First-principles data

At the HSEsol level, Ag4MgSnTe4 (R-3m) shows a net moment of 0.00 μB per atom.